| compound | system | method | remark | configuration-coordinate difference ΔQ between the q = +2 and q = +1 equilibrium geometries [amu^½ Å] | maximum atomic displacement between charge states +2 and +1 [Å] |
|---|---|---|---|---|---|
| gallium nitride GaN | phosphorus–fluorine defect pair (P_N–F_i), total magnetic moment 1 μB for q = +2 and 0 μB for q = +1, metastable configuration at q = +1 | r²SCAN | it has rearranged away from the named sites; one charge is never the lowest (negative U) | 2.95 | 0.37 |